DFT results

r2SCAN predicts that Y3ScPd12 (P4/mmm, No. 123) has a Re εr at 633 nm wavelength of 19 and an Im(ε) at 633 nm of 15.

r2SCAN gives TiIrZn (Cmcm, No. 63) a reflectance at a wavelength of 450 nm of 49 %, a reflectance at a wavelength of 550 nm of 47 %, a reflectance at a wavelength of 633 nm of 47 % and a reflectance at a wavelength of 650 nm of 47 %.

r2SCAN predicts that ScTa(PO4)2(SO4) (Cc, No. 9) has an average net Bader charge per Sc atom of 2.25 e, an average net Bader charge per Ta atom of 3.14 e, an average net Bader charge per P atom of 3.91 e, an average net Bader charge per S atom of 4.17 e and an average net Bader charge per O atom of -1.45 e.

r²SCAN + SOC gives C10H10AgClN4O4S (P21212) a SOC-induced valence-band spin splitting of 12 meV, a coefficient α of the SOC-induced valence-band spin splitting of 0.09 eV Å and a conduction-band spin splitting of 2 meV.

r2SCAN predicts that ordered CaAuGa0.5Al1.5 (Cm, No. 8) has a 5d orbital population per Au atom (occupied states) of 9.6, an occupied Au 5d band centre relative to EF of -5.60 eV, a 4s orbital population per Ga atom (occupied states) of 1.3, an occupied Ga 4s band centre relative to EF of -6.38 eV, a 4p orbital population per Ga atom (occupied states) of 2.6 and an occupied Ga 4p band centre relative to EF of -2.82 eV.

r2SCAN gives Li4Tl3Sn (I4/mmm) a ΔEf of -0.27 eV/atom.

r2SCAN gives Mg8AgIn2 (P4/mmm, No. 123) an average net Bader charge per Mg atom of 1.12 e, an average net Bader charge per Ag atom of -2.89 e and an average net Bader charge per In atom of -3.05 e.

r²SCAN shifted to the HSE06 gap + SOC predicts that LaNpO4(OH)2 (P-1) has a principal refractive index at 589 nm (axis inclined 60° to c) of 1.83, a 589 nm refractive index along an indicatrix axis inclined at 26° to a of 2.09 and a principal refractive index at 589 nm (axis inclined 53° to c) of 2.12.